{"formula": "Si(100)(2×1)-H, one H atop each dimer atom", "case": "etch step (*Si)2SiF2 + H2O(g) → (*Si)SiF2(OH) + *SiH (H2O breaking the Si-Si back bond; once the site has reacted with 1 HF), 1.18 nm² cell", "xc": "RPBE//r2SCAN+rVV10", "remark": "r2SCAN+rVV10 missed its lab check on barriers", "activation energy Ea, referenced to the adsorbed state [eV]": 1.29, "ETS relative to the separated reactants [eV]": 1.46, "reverse activation barrier, Ea,rev [eV]": 1.72, "largest cumulative energy rise between any state and a later one on the reaction pathway [eV]": 1.46}
{"formula": "Cu (111), bare", "case": "reaction HfCp(OMe)3 → C8H13HfO3* + H* (by C-H scission; HfCp(OMe)3 = (cyclopentadienyl)trimethoxohafnium), 0.88 nm² cell", "xc": "r2SCAN+rVV10", "remark": "this method missed its lab check on barriers; crowded by its periodic images", "activation energy Ea referenced to the adsorbed state [eV]": 1.17, "apparent activation energy relative to the separated reactants [eV]": -0.17}
{"formula": "amorphous Si3N4 with 4.3 F and 4.3 NH per nm²", "case": "reaction F* + RuO4 → RuO4F* (bound by one of its O in the place of that F), 1.16 nm² cell", "xc": "HSE06-D3(BJ)//r2SCAN+rVV10", "remark": "r2SCAN+rVV10 missed its lab check on barriers; a higher saddle may lie on the way; its edge-sharing tetrahedra may be unusually reactive; one patch of a glass that a learned potential made; the slab has a lower form", "activation energy Ea referenced to the adsorbed state [eV]": 1.71, "apparent activation energy relative to the separated reactants [eV]": 1.09}
{"formula": "Cl-covered Ge(111)", "case": "reaction SiH2Cl2(g) + Cl* → H* + SiHCl3(g) (exchange with a surface group; the two bonds swap partners) at a surface Ge atom, 1.25 nm² cell", "xc": "rev-vdW-DF2//r2SCAN+rVV10", "remark": "not checked against measurements", "Ea (relative to the adsorbed state) [eV]": 1.77, "TS energy vs. separated reactants [eV]": 1.55, "reverse activation barrier measured from the adsorbed final state [eV]": 2.09, "energetic span δE, max(Ej − Ei) with state j after state i, desorption included [eV]": 1.77}